Simulation summary

monoclinic TiWCo3 (Cc) by DFT (r2SCAN) -> density of states within about 0.2 eV of the Fermi energy 0.876 states/eV per atom
VCo (Pm-3m) by DFT (r2SCAN) -> volume per atom 12.0 Å^3/atom
La6O6SeS2 (P-31m) by DFT (r2SCAN) -> c13 69.75 GPa, c33 165.6 GPa, c44 62.10 GPa, Poisson's ratio (Hill) 0.283, aggregate compressional wave velocity VP 5.398 km/s, transverse wave speed cT in a polycrystalline solid 2.971 km/s
hexagonal VSe (P63/mmc), +2% biaxial strain parallel to (0001) by DFT (r2SCAN) (remark: not the ground state) -> strain perpendicular to the (0001) plane -1.422 %
Cs2MoI3Br3 (P-3m1), +2% biaxial strain in the (0001) plane by DFT (r2SCAN) -> volume per atom 40.7 Å^3/atom
tetragonal HgPbSe2 (P-4m2) by DFT (r2SCAN) -> theoretical lowest direct band-gap energy E_dir 0.992 eV
tetragonal Pb3Ge2Sn (I-4m2), -2.25% biaxial strain parallel to (001) by hybrid DFT (HSE06) -> density of states within about 0.2 eV of the Fermi energy 0.200 states/eV per atom
trigonal TlGaSSe (P3m1) by rev-vdW-DF2 (remark: without LO-TO splitting) -> top zone-centre optical mode 270 1/cm